| Formula | System | Theory | Remark | Molecular E_ads, negative for exothermic adsorption [eV] |
|---|---|---|---|---|
| methylated a-SiO2 (SiOCH model) with 2.8 Si-CH3 and 1.4 OH per nm² | pentanenitrile adsorbed, 1.45 nm² of surface per supercell | ωB97M-V//r2SCAN+rVV10 | not checked against measurements; one patch of a glass that a learned potential made; the slab may have a lower form | -0.95 |
| clean (0001) facet of Ru | butanal adsorbed, 1.01 nm² of surface per supercell | r2SCAN+rVV10 | - | -1.67 |
| β-Si3N4(0001) with 6.0 OH and 6.0 NH per nm² | tricarbonyl(trimethylenemethane)ruthenium adsorbed on a full inhibitor layer of (dimethylamino)trimethylsilane (bound by SiMe3(NMe2) + H* → SiC3H9* + C2H7N; 2.0 per nm²), less one molecule per cell,, 1.50 nm² cell | HSE06-D3(BJ)//r2SCAN+rVV10 | not checked against measurements; the slab has a lower form | -0.73 |
| clean (110) facet of W | tetrakis(dimethylamido)hafnium adsorbed on a full inhibitor layer of CF3COOH (bound by CF3COOH → C2OF3* + O* + ½ H2; 3.4 per nm²), less one molecule per cell,, 1.48 nm² of surface per supercell | r2SCAN+rVV10 | not checked against measurements; the adsorbed precursor is ionized, so this holds only at about one per cell | -1.46 |